| formula | case | theory | result |
|---|---|---|---|
| α-quartz SiO2(0001) surface with 9.7 geminal OH groups per nm² | etch step (*O)2Si(OH)2 + H3PO4(g) → (*O)Si(OH)2(OPO(OH)2) + *OH (H3PO4 breaking the Si-O back bond), simulation cell of 1.44 nm² | r²SCAN+rVV10 | Si-O distance at the transition state (a bond that the reaction forms) 1.72 Å; O-H distance at the transition state (a bond that the reaction forms) 0.98 Å; scissile O–H bond length in the transition structure 1.91 Å; scissile Si–O bond length in the transition structure 2.53 Å |
| Si(111):H (1 H per top Si) | etch step (*Si)3SiCl + H2O(g) → (*Si)2SiCl(OH) + *SiH (H2O breaking the Si-Si back bond), simulation cell of 1.15 nm² | r²SCAN+rVV10 | Si-O distance at the transition state (a bond that the reaction forms) 1.77 Å; Si-H distance at the transition state (a bond that the reaction forms) 1.74 Å; scissile O–H bond length in the transition structure 1.20 Å; scissile Si–Si bond length in the transition-state geometry 3.00 Å; lower bound on the magnitude of the TS imaginary frequency 1022 1/cm |
| β-Si3N4(0001) (NH2: 6.0 nm⁻², NH: 6.0 nm⁻²) | etch step (*N)2(*NH)Si(OH) + H2O(g) → (*N)2Si(OH)2···*NH2 (H2O adding across the Si-N back bond (to *NH), with a neighbouring group of the surface as the proton's relay), simulation cell of 1.50 nm² | r²SCAN+rVV10 | Si-O distance at the transition state (a bond that the reaction forms) 1.80 Å; N-H distance at the transition state (a bond that the reaction forms, shorter of two) 1.06 Å; N-H distance at the transition state (a bond that the reaction forms, longer of two) 1.60 Å; scissile O–H bond length in the transition structure 1.67 Å; scissile N–H bond length in the transition structure 1.11 Å; lower bound on the magnitude of the TS imaginary frequency 228 1/cm |